## In2AlGa3As4Sb2 (Cm)
GGA-PBEsol results
G_Hill: 29.30 GPa
Young's modulus (Voigt–Reuss–Hill average): 74.84 GPa
max. Γ phonon freq. (computed cell): 341.6 cm⁻¹
enthalpy of mixing ΔH_mix from the Cm end members InGa2As2Sb and InAl2As2Sb: 7.779 meV atom⁻¹
Poisson's ratio (Voigt–Reuss–Hill average): 0.277
Vickers hardness HV from an empirical formula: 4.424 GPa

## PbGe4SeTe4 (I4/mmm)
HSE results
formation energy from the elements: -0.12 eV atom⁻¹

## Ag4Zn2Si2Se3S5 (P1)
PET-OMat-S+D3(BJ) (machine-learned potential) results
formation energy from the elements: -0.47 eV atom⁻¹

## La2GaSe (R-3m)
r²SCAN results
cell volume per atom: 30.1 Å^3/atom

## Ga2PSb (R3m), (0001) in-plane biaxial strain of +1.2%
MACE-MPA-0 (machine-learned potential) results
frequency of the lowest Γ-point optical mode (negative values denote imaginary frequencies): 38.66 cm⁻¹

## Sc2Tl2SSe3 (P3m1)
GGA-PBEsol results
remark: doubtful
average ε∞: 10.39
long-wavelength index of refraction (isotropic average): 3.224

## Sc2CrAuC (P4/mmm), 4 GPa
PET-OMat-S (machine-learned potential) results
frequency of the lowest Γ-point optical mode (negative values denote imaginary frequencies): 92.26 cm⁻¹

## SrHfCoAs2 (I-4m2)
vdW-DF2 results
electronic density of states near the Fermi level (within about 0.2 eV): 0.451 states/eV per atom
spin polarisation near the Fermi level: -89.36 %
largest local magnetic moment (spin contribution): 1.174 μ_B

## In4NP2Sb (P-4m2)
HSE03 results
cell volume per atom: 24.7 Å^3/atom

## HgB2C8As8 (P-3m1)
rev-vdW-DF2 results
calculated lowest direct bandgap: 0.436 eV

## YHBrI (P6_3mc), 3 GPa
r2SCAN+D3(BJ) results
cell volume per atom: 22.3 Å^3/atom

## HgPbSe2 (Pmc21)
HSE results
calculated VBM–CBM gap: 1.49 eV

## Sr2AgCu (R3m)
rSCAN results
electronic density of states near the Fermi level (within about 0.2 eV): 0.575 states/eV per atom

## K2Rb2SSe (P4mm)
r²SCAN results
formation energy from the elements: -1.16 eV atom⁻¹

## Ba2TlSbO6 (I4/m)
r²SCAN results
cell volume per atom: 14.9 Å^3/atom

## silver gallium telluride (AgGaTe2) (I-42d), uniaxial strain ε = -0.75% along [110]
DD-RSH-CAM results
calculated VBM–CBM gap: 1.36 eV
experimental value: unstrained AgGaTe2 (chalcopyrite, I-42d): band gap 1.32 eV (300 K)

## wurtzite zinc oxide, uniaxial strain ε = -0.5% along [1-100]
r²SCAN results
unit cell dimension a: 3.225 Å
c lattice constant: 5.218 Å
mass density: 5.729 g/cm^3
mean distance to the closest neighbouring atom: 1.969 Å
shortest center-to-vertex distance in the Zn coordination polyhedron: 1.969 Å
distance from Zn to its farthest first-shell neighbor: 1.977 Å
experimental value: unstrained ZnO (wurtzite, P63mc): a = 3.25 Å (bulk); unstrained ZnO (zincite, P63mc): density 5.606 g/cm³

## Co4In3Ge (Pmmm)
r2SCAN+rVV10 results
magnetic moment per atom: 0.37 μB/atom

## AgCuMgSnTe4 (I-4)
LDA results
calculated VBM–CBM gap: 0.00 eV

## Ag3SO4F (P-43m)
r²SCAN results
conduction-band effective mass: 0.43 mₑ

## Hf6NiPt (Pm-3)
PET-OMat-S (machine-learned potential) results
frequency of the lowest Γ-point optical mode (negative values denote imaginary frequencies): 55.26 cm⁻¹

## CdRh2In (Fm-3m)
r²SCAN results
electronic density of states near the Fermi level (within about 0.2 eV): 0.348 states/eV per atom
average electron speed at the Fermi level: 6.254 10⁵ m/s

## CIN (R3m), 4 GPa
rVV10 results
frequency of the lowest Γ-point optical mode (negative values denote imaginary frequencies): 174.8 cm⁻¹

## TiNb2RuN2 (Imm2), lattice parameters set to TiMo2RuN2 values
HSE results
electronic density of states near the Fermi level (within about 0.2 eV): 0.322 states/eV per atom